Compound & Symmetry & System & Functional & Remark & Result \\
\hline
Ca$_{2}$PtAu & Fm$\bar{3}$m & substitutional Y impurity at the Ca site, substituted fraction x = 1/16 & r2SCAN meta-GGA & - & lattice constant a 7.070 Å; mean distance from the doped site to its 8 nearest neighbours 2.976 Å; change in volume per atom 0.115 % \\
WSTe & R3m & sheet, 2 layers & G0W0+BSE & - & binding energy of the lowest direct exciton 0.284 eV; energy of the lowest bright exciton 1.900 eV \\
Ge47Se & C2 & - & r2SCAN meta-GGA & - & lattice constant a 14.29 Å; lattice constant b 16.87 Å; lattice constant c 11.05 Å \\
In3GaPAs3 & P1 & Sb substituting for As (next to 4 In), 1 in 12 & HSE06 hybrid DFT & - & substitution energy 0.6 eV \\
Mg$_{3}$CuAl$_{3}$Ge$_{2}$ & P31m & substitutional Bi impurity at the Ge site, substituted fraction x = 1/6 & DFT-LDA & doubtful: it includes the strain energy of another functional's geometry & substitution energy 0.7 eV \\
ordered InP$_{0.75}$As$_{0.25}$ & P3m1 & substitutional Ge impurity at the In site (site 4 of 8), substituted fraction x = 1/24 & r2SCAN meta-GGA & doubtful & net spin moment of the cell 0.375 μB; largest spin moment on one atom 0.050 μB \\
Lu$_{2}$GeSiO$_{7}$ & Cm & - & r2SCAN meta-GGA & - & lattice constant a 6.813 Å; lattice constant b 8.911 Å; lattice constant c 4.839 Å \\
potassium metatitanate (K$_{2}$TiO$_{3}$) & Cmcm & substitutional Zr impurity at the Ti site, substituted fraction x = 1/6 & r²SCAN+D3(BJ)-ATM & doubtful: it includes the strain energy of another functional's geometry & substitution energy 0.0 eV \\